Calculated properties

r2SCAN+rVV10 predicts that Heusler SnCuNi2 ([110]–[001] shear strain: +1.5%) has a density of states within about 0.2 eV of the Fermi energy of 0.514 states/eV per atom, a ⟨vF⟩ of 6.502 10⁵ m/s, an elastic strain energy of 0.905 meV atom⁻¹ and a shear stress of 1.524 GPa.

HSE12 predicts that Mo3HfSe2Te6 (space group P3m1) has a density of states within about 0.4 eV of the Fermi energy of 0.089 states/eV per atom.

PET-OMAD-S+D3(BJ) (machine-learned potential) predicts that ordered AlP0.25As0.75 (space group Amm2) has a heat of formation of -0.39 eV per atom.

DFT (LDA) predicts that CoIr3Ru2 (space group Amm2) (-1% [100] uniaxial strain) has a density of states within about 0.2 eV of the Fermi energy of 1.068 states/eV per atom, a spin polarisation of the electronic states near the Fermi level of -0.32 % and a highest spin magnetic moment among all atomic sites of 0.526 μ_B.

LMBJ predicts that Ca2OsBiO6 (space group R-3) (-2% biaxial strain in the (0001) plane) has a highest spin magnetic moment among all atomic sites of 2.446 μ_B.

DFT-PBEsol gives Ag2Au5V (space group I4/mmm) an elastic constant C11 of 189.0 GPa, an elastic constant C12 of 130.0 GPa, an elastic constant C13 of 142.2 GPa, an elastic constant C33 of 183.7 GPa, an elastic constant C44 of 67.48 GPa and a Poisson's ratio (Hill) of 0.382.

DFT-PBEsol gives Ni5V (space group C2/m) a lowest Γ-point phonon frequency excluding acoustic modes (imaginary reported as negative) of 183.1 cm^-1.

DFT-PBEsol gives Fe5Co2 (space group C2/m) a density of states within about 0.2 eV of the Fermi energy of 0.693 states/eV per atom, a spin polarisation of the electronic states near the Fermi level of -14.13 % and a highest spin magnetic moment among all atomic sites of 2.535 μ_B.

PET-OMat-S (machine-learned potential) gives Cu2HgSnS4 (space group Ama2) a V/N of 22.0 A^3/atom.

r2SCAN+rVV10 predicts that NaNCO (space group Cmcm) (lattice fixed to that of AgNCO) has an average distance from each atom to its closest neighbor of 1.526 Å and an average of the 2 shortest interatomic distances from the Na site of 2.490 Å.

WC gives zinc-blende Sn0.5Ge0.5 a density of states within about 0.2 eV of the Fermi energy of 0.053 states/eV per atom.

DFT-PBEsol gives Hf2TiVO8 (space group Pmm2) (at 3 GPa) a magnetization M of 0.08 μ_B/atom.